DFT results

- amorphous InGaZnO4 quenched at 3 K/ps, Zn atom (bonded to 5 O; 2.98 Å from the defect) at interstitial H (charge +1; as a hydroxyl; nearest metals In at 2.6 Å, In at 2.6 Å, In at 2.6 Å, Zn at 2.7 Å and Zn at 3.0 Å): LAK on r²SCAN geometries (remark: such values missed their lab check; a learned potential made the glass) quadrupole coupling C_Q of ⁶⁷Zn 11.9 MHz
- hydroxylated monoclinic HfO2(-111) surface (2.3 terminal OH/nm², 2.3 bridging OH/nm²), Cl atom (bonded to Hf of the surface) of reacted PCl3 (split into Cl2P (on Hf and O) and Cl (on Hf)), coverage 0.76 per nm²: PBEsol ΔSCF on r²SCAN+rVV10 geometries (remark: its lab check passed, but had no case like this; other products may be lower) core-level Cl 2p3/2 binding energy (from the vacuum level of the adsorbate-free surface, calibrated to one measured line) 202.86 eV